First-principles data

| Formula | Case | Method | Remark | Result |
|---|---|---|---|---|
| isolated system of one neutral neon atom and one neutral osmium atom | lowest potential curve found, separated-atom asymptote set to zero | scalar-relativistic Hartree-Fock | not checked against measurements | interatomic potential energy U(r) at r = 0.6 Å 606.5 eV; interatomic potential energy U(r) at r = 0.7 Å 344.0 eV; interatomic potential energy U(r) at r = 0.8 Å 206.7 eV |
| isolated system of one neutral tin atom and one neutral iridium atom | lowest potential curve found, separated-atom asymptote set to zero | scalar-relativistic LDA | not checked against measurements | interatomic potential energy U(r) at r = 0.4 Å 8377.7 eV; interatomic potential energy U(r) at r = 0.45 Å 5814.2 eV; interatomic potential energy U(r) at r = 0.5 Å 4168.4 eV; interatomic potential energy U(r) at r = 0.6 Å 2295.9 eV; interatomic potential energy U(r) at r = 0.7 Å 1315.0 eV; interatomic potential energy U(r) at r = 0.8 Å 772.9 eV |
| isolated system of one neutral argon atom and one neutral cesium atom | lowest potential curve found, separated-atom asymptote set to zero | scalar-relativistic MP2 | not checked against measurements | interatomic potential energy U(r) at r = 2.6 Å 1.152 eV; interatomic potential energy U(r) at r = 2.8 Å 0.582 eV; interatomic potential energy U(r) at r = 3 Å 0.296 eV; interatomic potential energy U(r) at r = 3.25 Å 0.132 eV; interatomic potential energy U(r) at r = 3.5 Å 0.066 eV; interatomic potential energy U(r) at r = 3.75 Å 0.037 eV |
| isolated system of one neutral vanadium atom and one neutral lead atom | lowest potential curve found, separated-atom asymptote set to zero | scalar-relativistic ωB97M-V | not checked against measurements | interatomic potential energy U(r) at r = 0.3 Å 10482.4 eV; interatomic potential energy U(r) at r = 0.35 Å 6993.1 eV; interatomic potential energy U(r) at r = 0.4 Å 4778.8 eV; interatomic potential energy U(r) at r = 0.45 Å 3379.7 eV; interatomic potential energy U(r) at r = 0.5 Å 2461.5 eV; interatomic potential energy U(r) at r = 0.6 Å 1363.6 eV |
| an isolated pair of neutral Ni and Ta atoms | lowest electronic state found, relative to the separate atoms | scalar-relativistic ωB97M-V | not checked against measurements | interatomic potential energy U(r) at r = 0.8 Å 392.3 eV; interatomic potential energy U(r) at r = 0.9 Å 225.6 eV |
| isolated system of one neutral lithium atom and one neutral iodine atom | lowest potential curve found, separated-atom asymptote set to zero | scalar-relativistic PBE0 | not checked against measurements | interatomic potential energy U(r) at r = 0.1 Å 10567.4 eV; interatomic potential energy U(r) at r = 0.125 Å 7308.7 eV; interatomic potential energy U(r) at r = 0.15 Å 5346.5 eV; interatomic potential energy U(r) at r = 0.2 Å 3177.2 eV; interatomic potential energy U(r) at r = 0.25 Å 2020.9 eV; interatomic potential energy U(r) at r = 0.3 Å 1341.3 eV |
| isolated system of one neutral zinc atom and one neutral niobium atom | lowest potential curve found, separated-atom asymptote set to zero | scalar-relativistic PBE0 | not checked against measurements | interatomic potential energy U(r) at r = 0.7 Å 575.0 eV; interatomic potential energy U(r) at r = 0.8 Å 334.9 eV; interatomic potential energy U(r) at r = 0.9 Å 205.6 eV; interatomic potential energy U(r) at r = 1 Å 130.6 eV; interatomic potential energy U(r) at r = 1.1 Å 84.35 eV; interatomic potential energy U(r) at r = 1.2 Å 55.04 eV |
| isolated system of one neutral sodium atom and one neutral iridium atom | lowest potential curve found, separated-atom asymptote set to zero | scalar-relativistic PBE0 | not checked against measurements; lacks spin-orbit coupling, which matters here | interatomic potential energy U(r) at r = 0.9 Å 153.9 eV; interatomic potential energy U(r) at r = 1 Å 96.77 eV; interatomic potential energy U(r) at r = 1.1 Å 60.56 eV; interatomic potential energy U(r) at r = 1.2 Å 37.88 eV; interatomic potential energy U(r) at r = 1.3 Å 23.84 eV; interatomic potential energy U(r) at r = 1.4 Å 15.25 eV |
| an isolated pair of neutral N and Ca atoms | lowest electronic state found, relative to the separate atoms | scalar-relativistic ωB97M-V | not checked against measurements | interatomic potential energy U(r) at r = 0.35 Å 922.3 eV; interatomic potential energy U(r) at r = 0.4 Å 669.1 eV; interatomic potential energy U(r) at r = 0.45 Å 502.2 eV; interatomic potential energy U(r) at r = 0.6 Å 220.4 eV; interatomic potential energy U(r) at r = 0.7 Å 123.6 eV; interatomic potential energy U(r) at r = 0.8 Å 69.58 eV |
| an isolated pair of neutral Nb and Ba atoms | lowest electronic state found, relative to the separate atoms | scalar-relativistic ωB97M-V | not checked against measurements | interatomic potential energy U(r) at r = 2.4 Å -0.350 eV; interatomic potential energy U(r) at r = 2.6 Å -0.825 eV |
| isolated system of one neutral lithium atom and one neutral chlorine atom | lowest potential curve found, separated-atom asymptote set to zero | scalar-relativistic LDA | not checked against measurements | interatomic potential energy U(r) at r = 0.05 Å 10453.5 eV; interatomic potential energy U(r) at r = 0.07 Å 6679.2 eV; interatomic potential energy U(r) at r = 0.1 Å 3982.3 eV; interatomic potential energy U(r) at r = 0.125 Å 2807.9 eV; interatomic potential energy U(r) at r = 0.15 Å 2082.7 eV; interatomic potential energy U(r) at r = 0.2 Å 1275.6 eV |
| isolated system of one neutral chlorine atom and one neutral barium atom | lowest potential curve found, separated-atom asymptote set to zero | scalar-relativistic Hartree-Fock | not checked against measurements | interatomic potential energy U(r) at r = 0.25 Å 9766.2 eV; interatomic potential energy U(r) at r = 0.3 Å 6426.6 eV; interatomic potential energy U(r) at r = 0.35 Å 4330.8 eV; interatomic potential energy U(r) at r = 0.4 Å 3043.8 eV; interatomic potential energy U(r) at r = 0.45 Å 2220.4 eV; interatomic potential energy U(r) at r = 0.5 Å 1667.9 eV |
| neutral Tc atom interacting with a second neutral Tc atom in vacuum | lowest potential curve found, separated-atom asymptote set to zero | scalar-relativistic CCSD(T) | not checked against measurements; less sure, as one determinant describes the pair poorly | interatomic potential energy U(r) at r = 1.5 Å 8.079 eV |
| an isolated pair of neutral H and Mg atoms | lowest electronic state found, relative to the separate atoms | scalar-relativistic Hartree-Fock | not checked against measurements | interatomic potential energy U(r) at r = 0.05 Å 2541.9 eV; interatomic potential energy U(r) at r = 0.07 Å 1641.9 eV; interatomic potential energy U(r) at r = 0.1 Å 998.3 eV; interatomic potential energy U(r) at r = 0.125 Å 711.4 eV; interatomic potential energy U(r) at r = 0.15 Å 527.5 eV; interatomic potential energy U(r) at r = 0.2 Å 313.1 eV |
| isolated system of one neutral silver atom and one neutral hafnium atom | lowest potential curve found, separated-atom asymptote set to zero | scalar-relativistic LDA | not checked against measurements | interatomic potential energy U(r) at r = 0.9 Å 385.9 eV; interatomic potential energy U(r) at r = 1 Å 234.4 eV |
| isolated system of one neutral ruthenium atom and one neutral lanthanum atom | lowest potential curve found, separated-atom asymptote set to zero | scalar-relativistic r2SCAN | not checked against measurements; r2SCAN's free La atom has a configuration that isn't the lowest in CCSD(T) | interatomic potential energy U(r) at r = 1.8 Å -3.276 eV; interatomic potential energy U(r) at r = 2 Å -5.507 eV |